First-principles data

Al4ZnAu3La2 [#115]
functional: DFT-r2SCAN
Fermi-level density of states: 0.45 per eV per atom

Cu2RuSc [#123]
functional: DFT-r2SCAN
Fermi-level density of states: 0.51 per eV per atom

Rh4CrMo [#38]
functional: DFT-r2SCAN
Fermi-level density of states: 0.89 per eV per atom

Pd2SrSb [#33]
functional: DFT-r2SCAN
Fermi-level density of states: 0.25 per eV per atom